Simulation summary

crystal; system; functional; remark; result
adsorbed HfI₄ on clean CoSi₂(111) with a Si–Co–Si triple layer as the outermost layer; undissociated, 0.91 molecules/nm²; r²SCAN+rVV10; at best metastable, as a reacted form is lower in r2SCAN+rVV10; "shortest Hf_ads–Si_surf bond distance 2.97 Å; shortest I_ads–Si_surf bond distance 2.78 Å; shortest I_ads–Co_surf bond distance 2.69 Å; shortest Hf_ads–Co_surf bond distance 2.54 Å; largest Hf-I bond length change upon adsorption 0.448 Å"
Hf(NEtMe)4 adsorbed on bare Si(100), with buckled dimers (p(2×2)); undissociated, 0.42 molecules/nm²; r²SCAN+rVV10; -; "shortest Hf_ads–Si_surf bond distance 2.98 Å; shortest N_ads–Si_surf bond distance 1.85 Å; largest Hf-N bond length change upon adsorption 0.362 Å; largest C-N bond length change upon adsorption 0.050 Å; largest C-H bond length change upon adsorption -0.014 Å"
Hf(CH3)2Cp adsorbed on Si-terminated HfSi(210) (axes b < c < a); -; rev-vdW-DF2; -; "smallest bond length between Hf of the adsorbate and Si of the surface 2.65 Å; shortest bond between an Hf atom of the adsorbate and an Hf atom of the surface 3.27 Å; smallest bond length between C of the adsorbate and Hf of the surface 2.44 Å; smallest bond length between H of the adsorbate and Hf of the surface 2.20 Å; longest intra-adsorbate Hf-C bond length 2.54 Å; maximum C–C bond distance in the adsorbate 1.43 Å"